DFT results

## monoclinic Cd2Zn4SOTe4 (space group C2)
SevenNet-0+D3(BJ) (machine-learned potential) results
energy of formation: -0.51 eV per atom

## Cd3PI3 (space group Pm)
DFT (PBEsol) results
energy of formation: -0.52 eV per atom

## monoclinic CsNaO2Cl (space group Cm)
WC results
remark: doubtful: it includes the strain energy of another functional's geometry
energy of formation: -1.17 eV per atom

## tetragonal YTiSi (space group P4/nmm)
DFT (PBEsol) results
energy of formation: -0.72 eV per atom

## monoclinic indium orthotantalate (space group P2_1/c)
r2SCAN+D3(BJ)-ATM results
remark: doubtful: it includes the strain energy of another functional's geometry
energy of formation: -2.62 eV per atom

## tetragonal LiLa2CuO2S2 (space group P-4m2)
HSE06 hybrid DFT results
remark: doubtful: it includes the strain energy of another functional's geometry
energy of formation: -2.44 eV per atom

## orthorhombic Cu3BiS2Te2 (space group Cmm2)
r2SCAN+SOC results
remark: doubtful: it includes the strain energy of another functional's geometry
energy of formation: 0.04 eV per atom

## hexagonal Fe6BGe2 (space group P-62m)
DFT-LDA results
remark: doubtful: it includes the strain energy of another functional's geometry
energy of formation: -0.21 eV per atom